| formula | symmetry | system | functional | remark | result |
|---|---|---|---|---|---|
| C | Fd-3m | Co on C's site, charge +1, no free-carrier scattering, 1e20 defects/cm³ | r2SCAN + T-matrix and Boltzmann transport | this method missed its lab check on dopants that give free carriers | reduction of the lattice thermal conductivity at 300 K 73 %; added thermal resistivity at 300 K 1.2 m K/kW |
| beta-SiC | - | Cu_Si, neutral defect with 3 unpaired electrons, concentration 1 × 10²⁰ cm⁻³ | r2SCAN + T-matrix and Boltzmann transport | this method missed its lab check; leaves out scattering by the defect's spin or reorientation; may not be converged in the phonon mesh | reduction of the lattice thermal conductivity at 300 K 53 %; added thermal resistivity at 300 K 2.2 m K/kW |
| wurtzite AlN | P63mc | As on N's site, neutral, 1e20 defects/cm³, averaged over directions | PBEsol (partly with r2SCAN force constants) + T-matrix and Boltzmann transport | the same calculation in r2SCAN missed its lab check | reduction of the lattice thermal conductivity at 300 K 62 %; added thermal resistivity at 300 K 5.2 m K/kW |
| wurtzite ZnO | - | Ni_Zn, charge state +1, 3 unpaired electrons, free-carrier scattering neglected, defect concentration 1 × 10²⁰ cm⁻³, directionally averaged | PBEsol (partly with r2SCAN force constants) + T-matrix and Boltzmann transport | the same calculation in r2SCAN missed its lab check on dopants that give free carriers; the defect's scattering is probably a little low; leaves out scattering by the defect's spin or reorientation | reduction of the lattice thermal conductivity at 300 K 7.1 %; added thermal resistivity at 300 K 1.6 m K/kW |
| zincblende BN | - | vacancy on the N sublattice, N_defect = 1e20 cm^-3, charge state +1, free-carrier scattering omitted | r2SCAN + T-matrix and Boltzmann transport | this method missed its lab check on dopants that give free carriers; the defect's scattering is probably a little low; a lower structure may have been missed; this charge state may not be the stable one | reduction of the lattice thermal conductivity at 300 K 51 %; added thermal resistivity at 300 K 1.3 m K/kW |
| MgO | Fm-3m | As on O's site, neutral, 1 unpaired electron, 1e20 defects/cm³ | HSE06 (partly with r2SCAN force constants) + T-matrix and Boltzmann transport | the same calculation in r2SCAN missed its lab check; leaves out scattering by the defect's spin or reorientation | reduction of the lattice thermal conductivity at 300 K 39 %; added thermal resistivity at 300 K 12 m K/kW |
| alpha-GaN | - | Al_i, defect charge +3, conc. 1E20 cm-3, w/o free-carrier scattering, directional avg. | PBEsol (partly with r2SCAN force constants) + T-matrix and Boltzmann transport | the same calculation in r2SCAN missed its lab check on dopants that give free carriers; the defect's scattering is probably a little low | reduction of the lattice thermal conductivity at 300 K 68 %; added thermal resistivity at 300 K 9.3 m K/kW |
| beta-Ga2O3 | - | C_O, threefold-coordinated O site (two tetrahedral Ga neighbors), +4 charge state, C relaxed off-site, resembling an interstitial-vacancy pair, free-carrier scattering neglected, defect concentration 1×10²⁰ cm⁻³, directionally averaged | HSE06 (partly with r2SCAN force constants) + T-matrix and Boltzmann transport | the same calculation in r2SCAN missed its lab check on dopants that give free carriers; the defect's scattering is probably a little low; probably a little high, from the phonon mesh; rough, as an atom is too loosely held to be harmonic | reduction of the lattice thermal conductivity at 300 K 52 %; added thermal resistivity at 300 K 67 m K/kW |
| beta-Si3N4 | - | P_Si, 1E20 defects/cm3 of charge -1, P shifted off its lattice site (interstitial-like, adjacent vacancy), no phonon scattering by carriers, direction-averaged | r2SCAN + T-matrix and Boltzmann transport | this method missed its lab check on dopants that give free carriers; the defect's scattering is probably a little low; this method makes the pure crystal's conductivity far too high; a defect's relative effect may be much too large | reduction of the lattice thermal conductivity at 300 K 44 % |
| zincblende AlP | - | O_P, charge state +1, off-center O, free-carrier scattering neglected, defect concentration 1×10²⁰ cm⁻³ | HSE06 (partly with r2SCAN force constants) + T-matrix and Boltzmann transport | the same calculation in r2SCAN missed its lab check on dopants that give free carriers; the defect's scattering is probably a little low | reduction of the lattice thermal conductivity at 300 K 52 %; added thermal resistivity at 300 K 10 m K/kW |
| zincblende GaAs | F-43m, cubic | Nb_Ga, neutral defect with 2 unpaired electrons, concentration 1 × 10²⁰ cm⁻³ | r2SCAN + T-matrix and Boltzmann transport | this method missed its lab check; leaves out scattering by the defect's spin or reorientation | reduction of the lattice thermal conductivity at 300 K 26 %; added thermal resistivity at 300 K 8.4 m K/kW |
| ZnInGaO4 | R3m | B on Ga's site, ordered model, neutral, 1e20 defects/cm³, averaged over directions | r2SCAN + T-matrix and Boltzmann transport | this method missed its lab check; the real, disordered material conducts heat much less well; probably a little high, from the phonon mesh | reduction of the lattice thermal conductivity at 300 K 17 %; added thermal resistivity at 300 K 8.2 m K/kW |
| diamond cubic Si | - | Tl_Si, N_defect = 1e20 cm^-3, charge state -1, free-carrier scattering omitted | PBEsol (partly with r2SCAN force constants) + T-matrix and Boltzmann transport | the same calculation in r2SCAN missed its lab check on dopants that give free carriers | reduction of the lattice thermal conductivity at 300 K 62 %; added thermal resistivity at 300 K 12 m K/kW |
| zincblende AlAs | - | O_i, with 1 × 10²⁰ cm⁻³ of charge-neutral defects | PBEsol (partly with r2SCAN force constants) + T-matrix and Boltzmann transport | the same calculation in r2SCAN missed its lab check; from a small supercell, whose images affect the defect strongly; rough, as an atom is too loosely held to be harmonic | reduction of the lattice thermal conductivity at 300 K 44 %; added thermal resistivity at 300 K 11 m K/kW |
| cubic GaP | - | La_Ga, with 1 × 10²⁰ cm⁻³ of charge-neutral defects | HSE06 (partly with r2SCAN force constants) + T-matrix and Boltzmann transport | the same calculation in r2SCAN missed its lab check; from a small supercell, whose images affect the defect strongly | reduction of the lattice thermal conductivity at 300 K 74 %; added thermal resistivity at 300 K 25 m K/kW |
| cubic BAs | F-43m | interstitial P, charge -1, no free-carrier scattering, 1e20 defects/cm³ | HSE06 (partly with r2SCAN force constants) + T-matrix and Boltzmann transport | the same calculation in r2SCAN missed its lab check on dopants that give free carriers; from a small supercell, whose images affect the defect strongly | reduction of the lattice thermal conductivity at 300 K 92 %; added thermal resistivity at 300 K 6.7 m K/kW |
| zincblende InAs | - | Li_In, N_defect = 1e20 cm^-3, charge state -2, free-carrier scattering omitted | PBEsol (partly with r2SCAN force constants) + T-matrix and Boltzmann transport | the same calculation in r2SCAN missed its lab check on dopants that give free carriers; the defect's scattering is probably a little low; the change in the bonds probably reaches beyond the atoms calculated; the host's gap nearly or wholly closes in this functional | reduction of the lattice thermal conductivity at 300 K 50 %; added thermal resistivity at 300 K 49 m K/kW |
| rutile SnO2 | - | vanadium substitutional on Sn, defect charge +1, conc. 1E20 cm-3, w/o free-carrier scattering, directional avg. | r2SCAN + T-matrix and Boltzmann transport | this method missed its lab check on dopants that give free carriers; the defect's scattering is probably a little low; the change in the bonds probably reaches beyond the atoms calculated | reduction of the lattice thermal conductivity at 300 K 23 %; added thermal resistivity at 300 K 6.2 m K/kW |
| α-Al2O3 | - | Ag_Al, charge state -2, off-center Ag, free-carrier scattering neglected, defect concentration 1×10²⁰ cm⁻³, directionally averaged | HSE06 (partly with r2SCAN force constants) + T-matrix and Boltzmann transport | the same calculation in r2SCAN missed its lab check on dopants that give free carriers; the defect's scattering is probably a little low; may not be converged in the phonon mesh | reduction of the lattice thermal conductivity at 300 K 34 %; added thermal resistivity at 300 K 14 m K/kW |
| cubic AlSb | - | Sn_Sb, N_defect = 1e20 cm^-3, charge state -1, free-carrier scattering omitted | r2SCAN + T-matrix and Boltzmann transport | this method missed its lab check on dopants that give free carriers; the defect's scattering is probably a little low; the change in the bonds probably reaches beyond the atoms calculated | reduction of the lattice thermal conductivity at 300 K 16 %; added thermal resistivity at 300 K 3.0 m K/kW |
| zinc-blende BP | F-43m | interstitial Al, charge +3, no free-carrier scattering, 1e20 defects/cm³ | PBEsol (partly with r2SCAN force constants) + T-matrix and Boltzmann transport | the same calculation in r2SCAN missed its lab check on dopants that give free carriers; from a small supercell, whose images affect the defect strongly | reduction of the lattice thermal conductivity at 300 K 51 %; added thermal resistivity at 300 K 2.1 m K/kW |
| zinc-blende InP | F-43m | Sb on P's site, neutral, 1e20 defects/cm³ | PBEsol (partly with r2SCAN force constants) + T-matrix and Boltzmann transport | the same calculation in r2SCAN missed its lab check | reduction of the lattice thermal conductivity at 300 K 54 %; added thermal resistivity at 300 K 23 m K/kW |